Simulation summary

We ran r2SCAN meta-GGA on the (20-1) facet of dilithium cuprate (Li2CuO2) [C2/m, no. 12] (terminated by Li over O) and found that its surface energy is 0.59 J/m². When the (10-10) surface of Y3CoAlS7 [P63] (ending in S over S and Y, from the bulk band edges) is calculated with r2SCAN meta-GGA, the ionization potential is 5.73 eV. When V2FeAg3O8(11-4) [C2/c, no. 15] (terminated by O over O and O, from the bulk band edges) is calculated with HSE06 hybrid DFT, the ionization potential is 7.63 eV. When bismuth selenide bromide (BiSeBr) [P6_3mc, no. 186] is calculated with r²SCAN+rVV10, the exfoliation energy is 14.6 meV/Å², the exfoliation energy is 72 meV/atom and the layer step in vacuum level is 0.35 eV. We ran r²SCAN+rVV10 on Pd3MnBa2Sb4(112) [P-4m2, no. 115] (terminated by PdSb over Ba2MnPdSb2) and found that its surface energy is 0.86 J/m². When Ta_Zr–C_O in monoclinic zirconium oxide is calculated with r2SCAN meta-GGA, the transition level above valence band (+5/-1) is 1.92 eV. We ran r2SCAN meta-GGA on V_Ge in rutile germanium oxide [P4_2/mnm, no. 136] (remark: v_Ge can rearrange into a lower defect) and found that its transition level above valence band (-2/-3) is 0.90 eV. When SnZnSm(10-10) [P6_3/mmc, no. 194] (terminated by a half-occupied layer of Sm over ZnSn) is calculated with r2SCAN meta-GGA, the tensile surface stress averaged over directions is 1.0 N/m.